{"compound": "a single W adatom on Ru(0001) with Au in a quarter of its top layer", "method": "transition-state theory on r2SCAN+rVV10", "remark": "not checked against measurements; the program warned about an electronic state; the slab's magnetism may be an artefact; the added element's arrangement is assumed; the prefactor is assumed, and may be tenfold off", "single-path rate of place exchange between adatom and surface atom at 25 °C [s⁻¹]": 1.7e-26, "single-path rate of place exchange between adatom and surface atom at 100 °C [s⁻¹]": 7.8e-19, "single-path rate of place exchange between adatom and surface atom at 250 °C [s⁻¹]": 4.3e-10, "single-path rate of place exchange between adatom and surface atom at 400 °C [s⁻¹]": 3e-05}
{"compound": "a single Hf adatom on Ag(100)", "method": "transition-state theory on RPBE with r2SCAN+rVV10's prefactor", "remark": "the same calculation in r2SCAN+rVV10 missed its lab check on barriers; the prefactor is assumed, and may be tenfold off", "single-path rate of place exchange between adatom and surface atom at 25 °C [s⁻¹]": 6.6e+09, "single-path rate of place exchange between adatom and surface atom at 100 °C [s⁻¹]": 2.1e+10, "single-path rate of place exchange between adatom and surface atom at 250 °C [s⁻¹]": 7.7e+10}
{"compound": "isolated Ru adatom on one Cu layer pseudomorphic with Pt(111)", "method": "transition-state theory on PBEsol with r2SCAN+rVV10's prefactor", "remark": "not checked against measurements; the adatom is metastable, as it's lower once it enters or rearranges the surface; it's partly embedded in the top layer; functionals disagree on its spin; the added element's arrangement is assumed; the prefactor is assumed, and may be tenfold off; only a scale, as the barrier is under 3 kT", "single-path rate of place exchange between adatom and surface atom at 25 °C [s⁻¹]": 3.2e+12, "single-path rate of place exchange between adatom and surface atom at 100 °C [s⁻¹]": 3.3e+12, "single-path rate of place exchange between adatom and surface atom at 250 °C [s⁻¹]": 3.4e+12, "single-path rate of place exchange between adatom and surface atom at 400 °C [s⁻¹]": 3.5e+12}
{"compound": "a single Al adatom on Cu(110) under 3% of biaxial tension", "method": "transition-state theory on r2SCAN+rVV10", "remark": "not checked against measurements; the adatom is metastable, as it's lower once it enters or rearranges the surface; the prefactor is assumed, and may be tenfold off", "single-path rate of place exchange between adatom and surface atom at 25 °C [s⁻¹]": 1.7e+09, "single-path rate of place exchange between adatom and surface atom at 100 °C [s⁻¹]": 7.6e+09, "single-path rate of place exchange between adatom and surface atom at 250 °C [s⁻¹]": 4.3e+10, "single-path rate of place exchange between adatom and surface atom at 400 °C [s⁻¹]": 1.1e+11}
{"compound": "lone Al atom adsorbed on Au(111) with both in-plane lattice constants expanded by 1.5%", "method": "transition-state theory on r2SCAN+rVV10", "remark": "not checked against measurements; the adatom is metastable, as it's lower once it enters or rearranges the surface; the prefactor is assumed, and may be tenfold off; only a scale, as the barrier is under 3 kT", "single-path rate of place exchange between adatom and surface atom at 400 °C [s⁻¹]": 3e+11}
{"compound": "a single Sb adatom on Rh(100)", "method": "transition-state theory on PBEsol with r2SCAN+rVV10's prefactor", "remark": "the same calculation in r2SCAN+rVV10 missed its lab check on barriers; the prefactor is assumed, and may be tenfold off", "single-path rate of place exchange between adatom and surface atom at 25 °C [s⁻¹]": 1.1e-17, "single-path rate of place exchange between adatom and surface atom at 100 °C [s⁻¹]": 8.8e-12, "single-path rate of place exchange between adatom and surface atom at 250 °C [s⁻¹]": 4.8e-05, "single-path rate of place exchange between adatom and surface atom at 400 °C [s⁻¹]": 0.26}
{"compound": "a single Mg adatom on Pd(100)", "method": "transition-state theory on RPBE with PBEsol's prefactor", "remark": "the same calculation in r2SCAN+rVV10 missed its lab check on barriers; the slab's magnetism may be an artefact; the prefactor is assumed, and may be tenfold off", "single-path rate of place exchange between adatom and surface atom at 25 °C [s⁻¹]": 0.097, "single-path rate of place exchange between adatom and surface atom at 100 °C [s⁻¹]": 56, "single-path rate of place exchange between adatom and surface atom at 250 °C [s⁻¹]": 78000, "single-path rate of place exchange between adatom and surface atom at 400 °C [s⁻¹]": 4.3e+06}
{"compound": "single W adatom on the Ta(110) surface whose outermost layer is one-quarter Mg", "method": "transition-state theory on PBEsol with r2SCAN+rVV10's prefactor", "remark": "not checked against measurements; the adatom is metastable, as it's lower once it enters or rearranges the surface; the added element's arrangement is assumed; the prefactor is assumed, and may be tenfold off", "single-path rate of place exchange between adatom and surface atom at 25 °C [s⁻¹]": 0.0029, "single-path rate of place exchange between adatom and surface atom at 100 °C [s⁻¹]": 3.1, "single-path rate of place exchange between adatom and surface atom at 250 °C [s⁻¹]": 9000, "single-path rate of place exchange between adatom and surface atom at 400 °C [s⁻¹]": 740000}
{"compound": "a single Ta adatom on Fe(100)", "method": "transition-state theory on RPBE", "remark": "the same calculation in r2SCAN+rVV10 missed its lab check on barriers; the prefactor is assumed, and may be tenfold off", "single-path rate of place exchange between adatom and surface atom at 25 °C [s⁻¹]": 19, "single-path rate of place exchange between adatom and surface atom at 100 °C [s⁻¹]": 2900, "single-path rate of place exchange between adatom and surface atom at 250 °C [s⁻¹]": 900000, "single-path rate of place exchange between adatom and surface atom at 400 °C [s⁻¹]": 2.2e+07}
{"compound": "Pt adatom on W(100)", "method": "transition-state theory on PBEsol with r2SCAN+rVV10's prefactor", "remark": "the same calculation in r2SCAN+rVV10 missed its lab check on barriers; the prefactor is assumed, and may be tenfold off", "single-path rate of place exchange between adatom and surface atom at 25 °C [s⁻¹]": 2.1e-09, "single-path rate of place exchange between adatom and surface atom at 100 °C [s⁻¹]": 3.3e-05, "single-path rate of place exchange between adatom and surface atom at 250 °C [s⁻¹]": 2.0, "single-path rate of place exchange between adatom and surface atom at 400 °C [s⁻¹]": 880}
{"compound": "a single Ir adatom on Al(111) under 3% of biaxial tension", "method": "transition-state theory on PBEsol", "remark": "not checked against measurements; the adatom is metastable, as it's lower once it enters or rearranges the surface; it's partly embedded in the top layer; the prefactor is assumed, and may be tenfold off; only a scale, as the barrier is under 3 kT", "single-path rate of place exchange between adatom and surface atom at 25 °C [s⁻¹]": 6e+12, "single-path rate of place exchange between adatom and surface atom at 100 °C [s⁻¹]": 7.5e+12, "single-path rate of place exchange between adatom and surface atom at 250 °C [s⁻¹]": 1.1e+13, "single-path rate of place exchange between adatom and surface atom at 400 °C [s⁻¹]": 1.4e+13}